First-principles data

gaseous BMeF2, name: difluoro(methyl)borane; PBE0-D3(BJ)//ωB97X-D3(BJ) (remark: a structure keeps a stray imaginary mode); adiabatic IE 11.62 eV
4H-SiC, Gd substituting for Si, polytype 4H, cubic (k) Si site, charge state -1, N_def = 1E20 cm^-3, temperature 300 K, RTA solution, carrier scattering of phonons omitted; r²SCAN + T-matrix and Boltzmann transport (remark: this method missed its lab check on dopants that give free carriers; the defect's scattering is probably a little low); cut-off frequency below which phonon modes account for 50% of the lattice heat conduction 5.8 THz; phonon MFP at 50% thermal conductivity accumulation 87 nm
gas-phase ion-pair formation e⁻ + TaCl5(PMe3) → TaCl5⁻ + PMe3⁺ + e⁻; r²SCAN-D4//ωB97X-D3(BJ) (remark: not checked against measurements); thermochemical onset at 0 K 6.53 eV
amorphous SiO2 with 4.1 Si-CH3 per nm², recoil ejection of O from the surface, O atom 1.86 Å below the topmost atom, with 2 O-Si bonds to the surface, 10.5 eV recoil along the outward surface normal, 1.45 nm² cell, 0 K, single trajectory; r²SCAN molecular dynamics (remark: a learned potential made the glass); atomic-sphere magnetic moment of the O at t = 86.98 fs 1.56 Bohr magnetons; atomic-sphere magnetic moment of the O at t = 107.98 fs 1.55 Bohr magnetons; atomic-sphere magnetic moment of the O at t = 127.48 fs 1.56 Bohr magnetons